Simulation summary

Al$_2$GeSiTe$_2$ (P-3m1, no. 164) by r2SCAN+D4 -> net magnetic moment μ 0.00 μB per atom
NiSiP (F-43m) by r²SCAN -> net magnetic moment μ 0.00 μB per atom
RuTeS (Pca2$_1$, no. 29) by r2SCAN+rVV10 -> net magnetic moment μ 0.00 μB per atom
BPH (R3m, no. 160) by r²SCAN -> net magnetic moment μ 0.00 μB per atom
BaSc$_2$O (Pm, no. 6) by r²SCAN (remark: the magnetic order is undecided) -> net magnetic moment μ 0.00 μB per atom
NdBi$_2$CuO$_4$Cl$_2$ (I-4m2, no. 119) by HSE06 (remark: 4f moments left out) -> net magnetic moment μ 0.00 μB per atom
FeCoPd (P4mm) by r²SCAN -> net magnetic moment μ 1.73 μB per atom
YHf$_2$WRe$_5$ (C222$_1$, no. 20) by r²SCAN -> net magnetic moment μ 0.00 μB per atom